When C₁₄H₈AgN₅ in #15 is calculated with HSE06, the calculated direct gap Eg^dir is 2.81 eV and the calculated energy gap including spin-orbit interaction is 2.71 eV.
We ran r2SCAN+rVV10 on Zn₂In₂S₅ in #186 and found that its hole effective mass in the ab plane is 0.59 m₀.
When Ti₃Ni₄Bi₂Sb₂ in #121 is calculated with r²SCAN, the electric field gradient Vzz at Ni is -3.57 ×10²¹ V/m², the ηQ(Ni) is 0.37, the absolute value of the nuclear quadrupole coupling constant of nickel is 14.0 MHz, the highest Ni NQR frequency is 7.14 MHz, the electric field gradient Vzz at Bi is 22.6 ×10²¹ V/m² and the ηQ(Bi) is 0.06.
We ran r²SCAN on LaYPt₁₀ in #47 and found that its reflectivity at 450 nm is 59 %, its reflectivity at 550 nm is 65 %, its reflectivity at 633 nm is 64 % and its reflectivity at 650 nm is 64 %.